First-principles data

Task: estimate the r²SCAN+rVV10 result for ordered W0.5Mo0.5S2 (space group C2/m) (external pressure of 6 GPa).
Answer: directional harmonic mean hole mass ⟨1/mh*⟩⁻¹ 0.509 mₑ

Q: What does DFT-PBEsol give for C1 In1 Nb1 S1 (space group R3m) (remark: doubtful)?
A: The directional harmonic mean hole mass ⟨1/mh*⟩⁻¹ is 0.274 mₑ.

Task: estimate the vdW-DF-cx result for ordered Na0.75Li0.25S (space group P-3m1) (under biaxial strain of +2.4% in the (0001) plane) (remark: doubtful).
Answer: directional harmonic mean hole mass ⟨1/mh*⟩⁻¹ 1.136 mₑ

Task: estimate the SCAN result for Al1 As1 B1 N1 (space group P-6m2) (under biaxial strain of -0.5% in the (0001) plane).
Answer: directional harmonic mean hole mass ⟨1/mh*⟩⁻¹ 0.236 mₑ

Q: What does r²SCAN+rVV10 give for H4 Mg3 O5 (space group P-3m1) (uniaxial [1-100] strain of -2%)?
A: The directional harmonic mean hole mass ⟨1/mh*⟩⁻¹ is 1.287 mₑ.

Q: What does DFT-PBE give for La2ScAlO6 (lanthanum scandium aluminum oxide) (space group I4/m) (under biaxial strain of +2% in the (001) plane) (remark: doubtful)?
A: The directional harmonic mean hole mass ⟨1/mh*⟩⁻¹ is 3.293 mₑ.

Q: What does DFT-PBEsol give for clinoenstatite (MgSiO3) (space group P21/c) (remark: doubtful)?
A: The directional harmonic mean hole mass ⟨1/mh*⟩⁻¹ is 5.764 mₑ.

Q: What does DFT-PBE give for SiWO5 (space group I4mm) (remark: doubtful)?
A: The directional harmonic mean hole mass ⟨1/mh*⟩⁻¹ is 1.390 mₑ.